DFT results

With r²SCAN+rVV10, we obtain for tetragonal LaYTi₂O₆ (space group P4/mmm) a D(E) averaged from about 0.2 eV below to about 0.2 eV above EF of 0.418 states/eV per atom.